Simulation summary

BaRhSn5 (space group P4/mmm)
functional: DFT (r2SCAN)
Drude plasma frequency: 3.49 eV
rms electron group velocity at EF: 7.02 ×10⁵ m/s
resistivity–mean free path product (ρλ): 30.5 ×10⁻¹⁶ Ω m²
ωp,min: 3.11 eV
largest principal value of ωp: 3.67 eV
ρλ along the most favorable axis: 28.7 ×10⁻¹⁶ Ω m²

Au₅Ge₂Te₇ (space group C2, monoclinic)
functional: r2SCAN+rVV10
Drude plasma frequency: 2.29 eV
rms electron group velocity at EF: 4.72 ×10⁵ m/s
resistivity–mean free path product (ρλ): 47.0 ×10⁻¹⁶ Ω m²
ωp,min: 1.94 eV
largest principal value of ωp: 2.55 eV
ρλ along the most favorable axis: 38.0 ×10⁻¹⁶ Ω m²